DFT results

Q: What does r²SCAN ΔSCF on r²SCAN+rVV10 geometries give for a C atom (bonded to H, N and C; one of 2 alike) of intact adsorbed pyridine on clean Si0.5Ge0.5(100)-p(2×2) with buckled dimers (coverage 0.82 per nm²) (remark: not checked against measurements; one random arrangement of the alloy)?
A: The initial-state part of the C 1s shift (relative to C bonded to H, N and C in gaseous pyridine) is 2.19 eV.

Q: What does HSE06 on r²SCAN+rVV10 geometries give for Hf0.5Zr0.5O2 with the monoclinic P21/c structure and dual cation substitution by Sc (12.5%) and Ta (12.5%) (stress-free, one quasi-random Hf12Zr12Sc4Ta4O64 cell) (remark: not checked against measurements)?
A: The energy difference from the polar Pca2_1 phase, E − E(Pca2_1) is -66.1 meV per formula unit.

Q: What does DD-RSH-CAM give for the titanium interstitial (Ti_i) in α-SnO (P4/nmm) (remark: an unsure finite-size correction; a lower state may be missing; this method missed its lab check on levels)?
A: The 0–0 transition energy for hole capture starting from charge state +1 is 0.33 eV.

Q: What does LDA on PBEsol geometries give for a random distribution of Al on the Zr sublattice of ZrN (Fm-3m) (12.0 per 100 lattice sites, or 24% of the Zr sites)?
A: The electronic density of states at the Fermi energy, N(E_F) is 0.25 states/(eV atom).

Task: estimate the r²SCAN+rVV10 result for the reaction GeH4(g) → GeH3* + H* (dissociative adsorption) at the two atoms of one dimer (bare Si and bare Si) on clean Si0.25Ge0.75(001)-(2×1) surface (2.51 nm² cell) (remark: one random arrangement of the alloy).
Answer: new Ge-Si bond length in the product 2.37 Å and new H-Si bond length in the product 1.49 Å

Task: estimate the scalar-relativistic PBE0 result for an isolated He⁰–Sr⁰ atom pair (lowest electronic state found, spin-unrestricted) (remark: unlike r2SCAN's).
Answer: net number of unpaired spins at a separation of 0.1 Å 2, net number of unpaired spins at a separation of 0.45 Å 0.00 and net number of unpaired spins at a separation of 0.5 Å 0.00

Q: What does ωB97M-V/SMD//B3LYP-D4 give for F⁻-promoted Si–O bond hydrolysis of the SiO2 cluster model Si(OSiH3)2F-OSiH3 in water (3 further explicit waters, etchant at 1 mol/L, associative path) (remark: this method missed its lab check)?
A: The Gibbs free energy of the reactant complex relative to the separated reactants at 25 °C is 17.7 kJ mol⁻¹, the activation free energy from the separated reactants to the first transition state (Si–O bond formation) at 25 °C is 45.9 kJ mol⁻¹, the G(first intermediate, adduct) − G(separated reactants) at 25 °C is 35.2 kJ mol⁻¹, the ΔG(separated reactants → TS2) at 25 °C with 2 H transfers in TS2 is 48.0 kJ mol⁻¹, the Gibbs free energy of the second intermediate (adduct) relative to the separated reactants at 25 °C is 34.5 kJ mol⁻¹ and the Gibbs free energy change from the isolated reactants to the third transition state (coupled Si-O cleavage and H transfer) at 25 °C is 45.3 kJ mol⁻¹.

Task: estimate the r²SCAN-D4//ωB97X-D3(BJ) result for the gas-phase ion-pair formation e⁻ + Mo(CO)(CNMe) → Mo(CNMe)⁻ + CO⁺ + e⁻ (CNMe: methyl isocyanide) (remark: not checked against measurements; a ground state's spin is unsure).
Answer: E_th (thermochemical, 0 K) 14.92 eV

Task: estimate the rev-vdW-DF2//r²SCAN+rVV10 result for the reaction Al* + 3 F* + 3 H2(g) → Al vacancy + AlH3(g) + 3 HF(g) at a top Al atom (originally bonded to 4 F and 2 O) on amorphous form of AlOF (in a rebuilt form of the surface, 1.39 nm² cell) (remark: r2SCAN+rVV10 missed its lab check on which materials etch; one site of one small amorphous model).
Answer: net reaction energy per atom removed 9.78 eV

Q: What does r²SCAN+rVV10 give for a pair of In2S3 monolayers isostructural with α-In2Se3 and stacked as AbBcA (lower, fourfold side down) and BaCcB (upper, fourfold side up) (sites lettered from the bottom, anions in capitals, doped by two symmetric gates, carriers at 300 K, atoms held fixed, steps are vacuum above minus below, each extrapolated to the plane midway between the outermost atoms) (remark: this method missed its lab check)?
A: The out-of-plane potential step at hole sheet concentration p_s = 3×10¹³ cm⁻² is -2.2 mV, the out-of-plane potential step at hole sheet concentration p_s = 1×10¹³ cm⁻² is -2.9 mV, the out-of-plane potential step at hole sheet concentration p_s = 0.3×10¹³ cm⁻² is -3.2 mV, the electrostatic potential difference across the undoped stack is -3.3 mV, the electrostatic potential step at n_e = 0.3×10¹³ cm⁻² is -2.1 mV and the electrostatic potential step at n_e = 1×10¹³ cm⁻² is 0.6 mV.

Task: estimate the HSE06 result for a gold-on-silicon substitution (AuSi) in β-Si3N4 (net spin 1 μB at charge -2 and 0 μB at charge -3).
Answer: trap level E_t − E_v (-2/-3) 3.39 eV and trap depth E_c − E_t (-2/-3) 2.38 eV

Q: What does r²SCAN+rVV10 give for the reaction O(surface) + Br2(g) → 2 Br(surface) + 1/2 O2(g) on Br-substituted rutile TiO2(110) (initially bare, 1.7 O/nm² replaced, 2 Br per O) (1.15 nm² cell) (remark: not checked against measurements; a rebuilt layer, which a real surface needn't reach; sensitive to the slab's thickness)?
A: The average reaction energy from zero to this coverage is 0.17 eV.